First-principles data

| Formula | Space group | Functional | Result |
|---|---|---|---|
| CsTiPS5 | P-1, #2 | DFT-HSE06 | calculated minimum direct band gap 2.26 eV; calculated E_g^SOC 2.11 eV |
| Y2Ni3ZnGe4 | P-4m2, #115 | DFT-r2SCAN | NN Ni–Ge separation 2.32 Å; NN Zn–Ge separation 2.47 Å; NN Y–Ge separation 3.07 Å |